{"compound": "4H-SiC", "system": "B–P complex (B_C–P_Si), 4H polytype, charge 0, on the C site with 4 Si at 1.89 Å and the Si site with 4 C at 1.88 to 1.89 Å, atom: B with 1 P at 1.85 Å and 3 Si at 1.94 Å, part of the defect", "method": "HSE06 ΔSCF on r²SCAN geometries", "remark": "such values missed their lab check, which had only other elements", "B 1s XPS chemical shift vs. B on the Si site (q = -1) [eV]": -2.83}